Simulation summary

Q: What does r2SCAN+rVV10 give for CrSnSe4 [C2/m]?
A: The 3d-projected electron count per Cr site in the occupied bands is 4.8, the EF-referenced center of mass of the occupied Cr 3d partial DOS is -1.83 eV, the 5s-projected electron count per Sn site in the occupied bands is 1.3, the EF-referenced center of mass of the occupied Sn 5s partial DOS is -7.55 eV, the 5p-projected electron count per Sn site in the occupied bands is 2.1 and the 4p-projected electron count per Se site in the occupied bands is 4.4.

Q: What does r2SCAN give for PtZr2Hf [P4/mmm]?
A: The free-carrier plasma energy without interband screening is 4.31 eV, the minimum principal-axis bare plasma energy ħω_p,min is 3.50 eV, the lowest-energy plasmon is 16.09 eV, the −ε1/ε2 at 633 nm is 0.35, the solar absorptance at zero transmittance is 37 % and the T_lum (film thickness 10 nm) is 21 %.

Q: What does r2SCAN give for Zr5Ru [C2/m]?
A: The intensity reflection coefficient at 450 nm is 55 %, the intensity reflection coefficient at 550 nm is 55 %, the intensity reflection coefficient at 633 nm is 56 % and the intensity reflection coefficient at 650 nm is 56 %.

Task: estimate the r2SCAN result for ordered YGe0.5Si0.5 [P21/m].
Answer: average interband ε₂ between 800 and 2500 nm 17

Q: What does HSE06 give for Tl3Zn2SnF9 [P-3m1]?
A: The computed energy gap is 3.90 eV.

Task: estimate the r2SCAN+rVV10 result for RbCmSiS4 [Pnma].
Answer: 3p-projected electron count per S site in the occupied bands 4.7 and occupied S 3p band center relative to the valence band maximum -1.93 eV

Q: What does r2SCAN give for Ni2SmAs2 [I4/mmm]?
A: The DOS at EF is 0.35 per eV per atom.

Task: estimate the r2SCAN result for ordered ScHf0.25Zr0.75 [Pmn21].
Answer: E_f 0.01 eV atom⁻¹

Task: estimate the r2SCAN result for Hf2ZrNi4Ge2Si2 [Immm] (remark: metallic, and in good metals electrons carry most of the heat).
Answer: ratio of bulk modulus to shear modulus 1.58, vl 5.94 km/s, S-wave velocity VS 3.48 km/s, Debye velocity 3.86 km/s, θD 473 K and theoretical minimum κL 1.2 W/(m K)

Task: estimate the r2SCAN result for Hf4SrN6 [Cmcm].
Answer: me*[100] 0.35 mₑ, me* along b 1.1 mₑ and me* along c 1.7 mₑ

Q: What does r2SCAN give for GaRh2Y2 [Immm]?
A: The plasma frequency is 3.70 eV, the root-mean-square Fermi velocity is 4.60 ×10⁵ m/s, the ρ0 × λ is 18.1 ×10⁻¹⁶ Ω m², the minimum plasma frequency is 2.47 eV, the maximum plasma frequency is 5.10 eV and the resistivity scaling figure of merit ρλ for the best axis is 10.9 ×10⁻¹⁶ Ω m².

Q: What does r2SCAN give for LaN [Pmmn]?
A: The minimum lanthanum–nitrogen bond distance d_min is 2.56 Å.